Calculated properties

| Formula | Space group | Theory | Result |
|---|---|---|---|
| CaLaMnNbO6 | Pc | r2SCAN+U | average QTAIM atomic volume of Ca 11.9 Å³; average QTAIM atomic volume of La 17.7 Å³; average QTAIM atomic volume of Mn 9.5 Å³; average QTAIM atomic volume of Nb 8.8 Å³; average QTAIM atomic volume of O 13.4 Å³ |
| Cu1 O1 Rb1 | I4/mmm, No. 139 | DFT-r2SCAN | average QTAIM atomic volume of Rb 27.5 Å³; average QTAIM atomic volume of Cu 21.8 Å³; average QTAIM atomic volume of O 15.4 Å³ |
| Br4 Cd1 K1 Rb1 | P2_1/m, No. 11 | r2SCAN+rVV10 | average QTAIM atomic volume of Rb 29.4 Å³; average QTAIM atomic volume of K 22.3 Å³; average QTAIM atomic volume of Cd 20.5 Å³; average QTAIM atomic volume of Br 43.6 Å³ |
| Ba1 Dy1 Fe4 O7 | P1, No. 1 | r2SCAN+U | average QTAIM atomic volume of Ba 24.3 Å³; average QTAIM atomic volume of Dy 13.5 Å³; average QTAIM atomic volume of Fe 10.8 Å³; average QTAIM atomic volume of O 14.2 Å³ |